First-principles data

GFN1-xTB (tight binding) run on hexagonal molybdenum niobium selenide (MoNbSe4) (P-6m2, no. 187) finished: V/N = 19 Å^3/atom